Calculated properties

DFT (PBEsol) run on Cs4Cu4Te3Se in Cm (remark: doubtful) finished: directional harmonic mean hole mass ⟨1/mh*⟩⁻¹ = 0.516 m₀
BEEF-vdW run on TaAgCl₆ in R3̄, rhombohedral finished: directional harmonic mean hole mass ⟨1/mh*⟩⁻¹ = 2.391 m₀, arithmetic mean of the Voigt and Reuss shear moduli = 5.97 GPa, Hill-averaged Young's modulus = 15.92 GPa, elastic modulus C11 = 23.90 GPa, elastic modulus C12 = 11.18 GPa
DFT (r2SCAN) run on ZnCdMg₂Se₂S₂ in Cm, monoclinic (remark: doubtful) finished: directional harmonic mean hole mass ⟨1/mh*⟩⁻¹ = 0.632 m₀
DFT (PBEsol) run on Zn₃MgS₂Te₂ in Amm2, orthorhombic finished: directional harmonic mean hole mass ⟨1/mh*⟩⁻¹ = 0.315 m₀, arithmetic mean of the Voigt and Reuss shear moduli = 23.01 GPa, Hill-averaged Young's modulus = 60.61 GPa, Voigt-Reuss-Hill Poisson ratio ν_VRH = 0.317, longitudinal wave speed cL in a polycrystal = 4.314 km s⁻¹
MVS run on ScCaAgF₆ in P3, trigonal (remark: doubtful) finished: directional harmonic mean hole mass ⟨1/mh*⟩⁻¹ = 8.371 m₀
DFT-LDA run on NbTl₂RbSe₄ in I4̄2m, tetragonal finished: directional harmonic mean hole mass ⟨1/mh*⟩⁻¹ = 0.552 m₀
DFT (PBEsol) run on WLu₃Y₃O₁₂ in R3, rhombohedral (remark: doubtful) finished: directional harmonic mean hole mass ⟨1/mh*⟩⁻¹ = 2.154 m₀
DFT (PBEsol) run on HgZn5S3Se3 in P3m1 finished: directional harmonic mean hole mass ⟨1/mh*⟩⁻¹ = 0.286 m₀, arithmetic mean of the Voigt and Reuss shear moduli = 27.25 GPa, Hill-averaged Young's modulus = 72.08 GPa, elastic modulus C11 = 108.8 GPa, elastic modulus C12 = 47.69 GPa
mBEEF run on VNIBr₃ in P1̄, triclinic finished: directional harmonic mean hole mass ⟨1/mh*⟩⁻¹ = 1.270 m₀
DFT-LDA run on H₂Sb₂ZrO₆ in P3̄m1, trigonal (remark: doubtful: it relaxed to a cell whose proportions differ from the given one's by over 8%) finished: directional harmonic mean hole mass ⟨1/mh*⟩⁻¹ = 1.993 m₀
DFT (PBEsol) run on AlInPSb in Cm, monoclinic (remark: doubtful) finished: directional harmonic mean hole mass ⟨1/mh*⟩⁻¹ = 0.147 m₀
DFT (r2SCAN) run on GaAg₂BO₄ in I4̄, tetragonal (remark: doubtful) finished: directional harmonic mean hole mass ⟨1/mh*⟩⁻¹ = 3.079 m₀
DFT (r2SCAN) run on Ag2HgSiTe4 in Pmn21 finished: directional harmonic mean hole mass ⟨1/mh*⟩⁻¹ = 0.157 m₀
mBEEF run on NbScO₄ in I4₁/a, tetragonal finished: directional harmonic mean hole mass ⟨1/mh*⟩⁻¹ = 1.952 m₀
DFT-LDA run on Sc2Se2Te in Immm finished: directional harmonic mean hole mass ⟨1/mh*⟩⁻¹ = 0.224 m₀
DFT (r2SCAN) run on Ga₄S₄TeSe in Imm2, orthorhombic (remark: doubtful) finished: directional harmonic mean hole mass ⟨1/mh*⟩⁻¹ = 2.074 m₀
WC run on LuNaPoTe in R3m, rhombohedral, 1 + 1 superlattice finished: directional harmonic mean hole mass ⟨1/mh*⟩⁻¹ = 0.233 m₀
HLE16 run on ScYSb₂O₈ in I4̄m2, tetragonal (remark: doubtful) finished: directional harmonic mean hole mass ⟨1/mh*⟩⁻¹ = 3.931 m₀
SCAN+rVV10 run on MgS₂O₆ in R3, rhombohedral (remark: doubtful) finished: directional harmonic mean hole mass ⟨1/mh*⟩⁻¹ = 2.708 m₀
DFT (r2SCAN) run on Cd₆S₄TeSe in Cm, monoclinic finished: directional harmonic mean hole mass ⟨1/mh*⟩⁻¹ = 0.371 m₀, maximum phonon frequency at Γ (simulation cell) = 283.4 1/cm, mixing enthalpy with respect to Cmc21 Cd₃S₂Se and Cmc21 Cd₃S₂Te = 2.601 meV atom⁻¹
TASK run on La₂Sr₃O₆ in I4/mmm, tetragonal (remark: doubtful) finished: directional harmonic mean hole mass ⟨1/mh*⟩⁻¹ = 1.524 m₀
DFT (PBEsol) run on Al₃GaBP₅ in R3m, rhombohedral finished: directional harmonic mean hole mass ⟨1/mh*⟩⁻¹ = 0.315 m₀
DFT (r2SCAN) run on ThCs₂I₄Br₂ in C2/m, monoclinic finished: directional harmonic mean hole mass ⟨1/mh*⟩⁻¹ = 1.496 m₀, maximum phonon frequency at Γ (simulation cell) = 190.6 1/cm, mixing enthalpy with respect to P3̄m1 Cs₂ThI₆ and P3̄m1 Cs₂ThBr₆ = 1.442 meV atom⁻¹
DFT (r2SCAN) run on Ag₂Na₃F₄Br in Cm, monoclinic (remark: doubtful) finished: directional harmonic mean hole mass ⟨1/mh*⟩⁻¹ = 2.619 m₀
GAM run on CdHgZn2Se4 in I-4 finished: directional harmonic mean hole mass ⟨1/mh*⟩⁻¹ = 0.113 m₀, maximum phonon frequency at Γ (simulation cell) = 175.9 1/cm, mixing enthalpy with respect to I4̄2d CdZnSe₂ and I4̄2d HgZnSe₂ = 0.254 meV atom⁻¹
MS-B86bl run on ZrInNaF₆ in P312, trigonal finished: directional harmonic mean hole mass ⟨1/mh*⟩⁻¹ = 1.881 m₀
DFT (r2SCAN) run on Cd₂MgC₃N₆ in C2/m, monoclinic finished: directional harmonic mean hole mass ⟨1/mh*⟩⁻¹ = 0.898 m₀, maximum phonon frequency at Γ (simulation cell) = 2104 1/cm, mixing enthalpy with respect to R3̄m MgCN₂ and R3̄m CdCN₂ = 4.051 meV atom⁻¹
DFT (r2SCAN) run on Ca₂SrSe₃ in P3̄m1, trigonal finished: directional harmonic mean hole mass ⟨1/mh*⟩⁻¹ = 0.441 m₀
DFT (PBEsol) run on PtSr₂Se in R3̄m, rhombohedral finished: directional harmonic mean hole mass ⟨1/mh*⟩⁻¹ = 0.262 m₀, arithmetic mean of the Voigt and Reuss shear moduli = 24.67 GPa, Hill-averaged Young's modulus = 63.04 GPa, elastic modulus C11 = 77.60 GPa, elastic modulus C12 = 26.42 GPa
AM05 run on ordered AlAs₀.₈Sb₀.₂ in I4̄m2, tetragonal (remark: doubtful) finished: directional harmonic mean hole mass ⟨1/mh*⟩⁻¹ = 0.239 m₀
SCAN+rVV10 run on Sr₂SH₂ in P3̄m1, trigonal finished: directional harmonic mean hole mass ⟨1/mh*⟩⁻¹ = 0.573 m₀
LMBJ run on La₂MgSiO₆ in R3̄, rhombohedral finished: directional harmonic mean hole mass ⟨1/mh*⟩⁻¹ = 1.964 m₀